Q: What does B2GP-PLYP-D3(BJ)//ωB97X-D3(BJ) give for electron-impact ion-pair formation from gas-phase ZrCl(NH₂) yielding ZrCl⁺ and NH₂⁻ (remark: not checked against measurements; a ground state's spin is unsure)?
A: The reaction threshold energy from thermochemistry at 0 K is 10.35 eV.

Q: What does PBE0-D3(BJ)//ωB97X-D3(BJ) give for the gas-phase ion-pair formation e⁻ + GeMeBr → GeMe⁺ + Br⁻ + e⁻ (remark: not checked against measurements)?
A: The reaction threshold energy from thermochemistry at 0 K is 7.36 eV.

Task: estimate the ωB97M-V//ωB97X-D3(BJ) result for gaseous Sn(NEtMe)2 (name: bis(ethylmethylamido)tin).
Answer: contribution of nitrogen 2p atomic orbitals to the molecular orbital that loses an electron on vertical ionization 75 %, contribution of hydrogen 1s atomic orbitals to the molecular orbital that loses an electron on vertical ionization 13 %, contribution of carbon 2p atomic orbitals to the molecular orbital that loses an electron on vertical ionization 6 % and root-mean-square orbital radius r_rms of the electron removed by vertical ionization 2.3 Å

Task: estimate the rev-vdW-DF2 on r2SCAN+rVV10 geometries result for one Ar atom in HfO₂ in the amorphous state (remark: not checked against measurements; a learned potential made the glass; in some cells a lower path may be missing).
Answer: energy barrier for permeation from the gas phase to the highest saddle point on the most favourable path through the glass, median across 5 simulation cells 5.27 eV and median diffusion barrier over 5 cells (highest point on the lowest-barrier path through the glass, relative to the lowest-energy site) 3.53 eV

Q: What does r2SCAN meta-GGA give for C inserted interstitially at a Σ3 symmetric tilt grain boundary in BCC Mo (boundary plane (111), tilt axis [1-10]) (carbon at an areal density of one atom per 0.17 nm² of interface, tensile loading normal to the interface at 0 K, no transverse strain allowed, 30-site bicrystal with a minimum width of 4.5 Å and interfaces 14 Å apart) (remark: not checked against measurements)?
A: The last normal stress before it first gives way is 31.8 GPa.

Q: What does DD-r2SCAN give for iridium replacing silicon (Ir_{Si}) in quartz (SiO₂) (space group #154) (spin magnetic moments of 2 and 1 μB in charge states -1 and -2, respectively) (remark: from an extrapolated curve; such barriers missed their lab check, and real ones can be far lower)?
A: The ΔEb for electron capture, q = -1 (classical, from potential energy curves along the configuration coordinate) is 0.25 eV.

Q: What does RPBE//r2SCAN+rVV10 give for initially bare InP(110), after adsorbing 4.1 HF per nm² (1.47 nm² cell) (remark: a rebuilt layer, which a real surface needn't reach; r2SCAN+rVV10 missed its lab check on level shifts)?
A: The vacuum level offset between the modified and unmodified surfaces (modified minus unmodified), referenced to the bulk-like region of the slab is 0.19 eV.

Q: What does binary-encounter-Bethe (BEB) theory on Hartree-Fock orbitals with an ωB97M-V threshold give for gaseous SiH3CH2SiH2Me (name: 1,3-disilabutane) (remark: not checked against measurements)?
A: The total electron-impact ionization cross section at 12 eV is 0.174 Å², the total electron-impact ionization cross section at 15 eV is 1.62 Å², the total electron-impact ionization cross section at 20 eV is 5.00 Å², the total electron-impact ionization cross section at 30 eV is 9.76 Å², the total electron-impact ionization cross section at 50 eV is 13.2 Å² and the total electron-impact ionization cross section at 70 eV is 13.6 Å².

Q: What does ωB97M-V/SMD//B3LYP-D4 with no outer waters give for aqueous [Zn(C2H2N3)(H2O)5]⁺ (octahedral, singlet, ligand bound by 1 ring N; ligand, in any protonation state: 1,2,4-triazole)?
A: The IAO partial charge of Zn is 1.56 e, the intrinsic atomic orbital charge on the 1,2,4-triazole ligand is -0.79 e, the average H2O ligand charge (IAO) is 0.05 e and the charge of the most positive hydrogen atom in the intrinsic atomic orbital basis is 0.433 e.

Q: What does optB88-vdW//rev-vdW-DF2 give for an adlayer of atomic Ti on Si/Ti-terminated C54-TiSi2(131) (axes a < b < c) (lateral cell area: 1.11 nm²) (remark: not checked against measurements)?
A: The mean formation energy per adsorbate at 0.9 per nm², against Ti(s) is 0.27 eV.

Q: What does optB88-vdW//rev-vdW-DF2 give for TiHN_ad → TiN_ad + H_ad on the (100) facet of TiN terminated by both N and Ti (remark: the same calculation in rev-vdW-DF2 missed its lab check)?
A: The barrier height from the adsorbed reactant to the transition state is 1.38 eV.

Task: estimate the HSE06 ΔSCF on r2SCAN geometries result for a Ga atom (with a share of the trapped electrons; neighbours O at 1.92, 2.04 and 2.27 Å; nearest metal Ga at 2.49 Å; 4.92 Å from the defect) at interstitial H (charge -1; as a hydroxyl; nearest metals Ga at 2.3 Å, Ga at 2.5 Å, Ga at 2.6 Å, Ga at 2.9 Å and Ga at 3.2 Å) in Ga₂O₃ in the amorphous state (remark: not checked against measurements; a learned potential made the glass; metals trap two of the electrons, and in HSE06 such forms are almost never as stable as charge +1; includes a lasting rearrangement of the glass; without the cell's charged background, about 0.2 eV higher per unit of positive charge).
Answer: Ga 2p core-level binding energy shift relative to the Ga average in the defect-free film -1.04 eV